Computed values

* a-InGaZnO4 (cooling rate 270 K/ps), O atom (bonded to 1 In, 1 Ga and 2 Zn; 3.09 Å from the defect) at interstitial H (charge -1; as a hydroxyl; nearest metals Ga at 2.3 Å, Ga at 2.3 Å, Zn at 2.4 Å, Zn at 2.5 Å and In at 3.2 Å): r2SCAN (remark: such values missed their lab check; a learned potential made the glass; metals trap two of the electrons, and in HSE06 such forms are almost never as stable as charge +1; includes a lasting rearrangement of the glass; the sign means little, as η is near 1) ¹⁷O NMR quadrupolar coupling parameter C_Q 3.42 MHz, EFG asymmetry parameter η 0.96